First-principles data

WGe2 (I4/mmm), Mn substituting for Ge, 1 in 18 by r²SCAN (remark: doubtful: it includes the strain energy of another functional's geometry) -> ΔE_sub 0.15 eV
Ba2Ag (P31m), cadmium replacing silver (site 1 of 2), 1 in 9 by HSE06 -> ΔE_sub -0.18 eV
Ti2GaC MAX phase (P63/mmc), Ag substituting for Ti, 1 in 16 by HSE06 (remark: doubtful: it includes the strain energy of another functional's geometry) -> ΔE_sub 4.48 eV
Hg5SeTe4 (I-4), Au substituting for Hg (next to 4 Te), 1 in 15 by r2SCAN+SOC (remark: doubtful: it includes the strain energy of another functional's geometry) -> ΔE_sub 0.69 eV
calcium diantimonide (Fddd), arsenic replacing antimony (next to 4 Ca and 8 Sb), 1 in 16 by PBEsol -> ΔE_sub 0.09 eV
TlSnGaF6 (P3), Sb substituting for Sn, 1 in 6 by r²SCAN -> ΔE_sub 3.14 eV
ZrTiTe4 (P2/m), Sn substituting for Ti, 1 in 4 by r2SCAN+SOC (remark: doubtful: it includes the strain energy of another functional's geometry) -> ΔE_sub 2.31 eV
1T-silicon ditelluride (P-3m1), rhenium replacing silicon, 1 in 9 by rev-vdW-DF2 (remark: doubtful: it relaxed to a cell whose proportions differ from the given one's by over 8%) -> ΔE_sub 0.12 eV
B2 CoAl (Pm-3m), Pb substituting for Al, 1 in 16 by r2SCAN+SOC -> ΔE_sub 4.14 eV
Ga2Al4N3P3 (P3m1), In substituting for Ga (4-fold site), 1 in 8 by MACE-MPA-0+D3(BJ) (machine-learned potential) -> ΔE_sub 1.37 eV
La2Pd4AgSi3 (P-4m2), aluminum replacing silicon (4-fold site), 1 in 12 by BEEF-vdW -> ΔE_sub -0.31 eV
Ti3Rh2Au (P4/mmm), niobium replacing titanium (next to 8 Rh and 4 Ti), 1 in 12 by r²SCAN (remark: doubtful) -> ΔE_sub 1.20 eV
NbCo3Al2 (P4/mmm), cadmium replacing aluminum, 1 in 8 by r²SCAN -> ΔE_sub 2.98 eV
Ba2WInO6 (Fm-3m), cesium replacing barium, 1 in 8 by r²SCAN -> ΔE_sub 1.62 eV
TiTaCo2Al4 (Pmm2), niobium replacing tantalum, 1 in 4 by PET-OMat-S (machine-learned potential) -> ΔE_sub -0.21 eV
2H-tungsten ditelluride (P63/mmc), arsenic replacing tellurium, 1 in 16 by optB88-vdW -> ΔE_sub 0.56 eV